| formula | symmetry | method | calculated energy band gap [eV] |
|---|---|---|---|
| H6 Ir1 P3 | R32, No. 155 | G0W0 with spin-orbit coupling | 3.6 |
| Li3ScCl6 | C2/m | DFT (PBE) | 3.8 |